Simulation summary

Q: What does DFT-r2SCAN give for an extra Br atom in amorphous Ta2N (in one cell, at the most stable site, with nearby atoms Ta 2.64, Ta 2.66, Ta 2.73, Ta 2.77, Ta 2.90, Ta 3.29, Ta 3.29 Å away) (remark: a most stable site has a host atom moved to another place, and a lower one may have been missed; a learned potential made the glass)?
A: The lowest of the three local vibrational mode (LVM) frequencies of Br in the frozen host is 134 cm^-1, the partial-Hessian vibrational frequency (only the Br atom displaced, middle of three modes) is 150 cm^-1 and the highest of the three local vibrational mode (LVM) frequencies of Br in the frozen host is 190 cm^-1.